Simulation summary

HfNbN2 (space group P-6m2, #187)
functional: DFT-PBE
bulk modulus: 271 GPa

TaVC2 (space group P4/mmm, #123), on the lattice of TaNbC2
functional: PET-OMat-S (machine-learned potential)
bulk modulus: 202 GPa